DFT results

NbO10Sb2V [#6]
functional: DFT-PBEsol
theoretical density: 4.431 g/cm^3
average nearest-neighbor distance ⟨d_NN⟩: 1.851 angstrom
lattice parameter a: 4.836 angstrom
unit-cell edge length b: 3.429 angstrom
c: 12.37 angstrom
cell angle beta (conventional cell): 90.19 deg

GeRh2Si [#26], (010) surface plane, d_slab = 12.9 Å
functional: DFT (LDA)
N(E) within ~0.2 eV of E_F: 0.344 states/eV per atom

Ru, (10-10) surface slab, ca. 9 Å thick, outermost ruthenium exchanged for platinum
functional: DFT-PBE
electron work function: 5.4 eV

CuAl3 [Pm-3m]
functional: EAM (force field)
average volume per atom: 16 Å³ per atom

S3TeW2 [#26], two-dimensional structure, thickness of 2 layers
functional: LDA+SOC
remark: doubtful
conduction band minimum below the vacuum level: 3.7 eV

HgPbS2 [#160]
functional: DFT-r2SCAN
lattice parameter a: 4.104 angstrom
c: 22.60 angstrom

N3Sc2Y [#123], neutral N vacancy (next to 4 Sc and 2 Y), 48-atom simulation cell
functional: DFT-PBEsol
remark: doubtful
total spin magnetic moment of the cell: 0.230 μ_B
highest spin moment of any atom: 0.009 μ_B

zinc-blende CGe
functional: r2SCAN+D3(BJ)
computed band gap: 1.9 eV

GeSiTh2 [#26], (010) surface plane, d_slab = 5.9 Å
functional: DFT-r2SCAN
electron work function: 3.1 eV

BeO2Zn [#156], Al at the Zn position, 1/9 substitution
functional: DFT-PBE
ΔE_sub: -2.1 eV

HfO2 [#137], (100) surface plane, d_slab = 10.8 Å
functional: HSE06@PBE
IP: 7.1 eV

GaInPSb [#25], Sn at the Sb position, 1/8 substitution
functional: vdW-DF2
remark: doubtful
total spin magnetic moment of the cell: 0.043 μ_B
highest spin moment of any atom: 0.009 μ_B